DFT results

With PBE+D4+SOC, we obtain for CsBr (space group P63/mmc) (remark: doubtful: it includes the strain energy of another functional's geometry) a formation energy per atom of -1.9 eV atom⁻¹. When CsBr (Pm-3m) is measured, the formation enthalpy is -405.4 kJ/mol, or -2.101 eV/atom (298.15 K).